Computed values

diffusion of the Co self-interstitial along the coincidence interface of B20 CoSi(001) with TiN(001), matched at 4:9 surface cells, rotated by 0°, TiN strained by -2.4% and -2.4% | RPBE (remark: the same calculation in r2SCAN missed its lab check; an idealized interface; not relaxed in its magnetic state; the interface was relaxed in a higher electronic state) | energy change on moving the defect from bulk CoSi to the boundary (negative if energetically favourable): -4.22 eV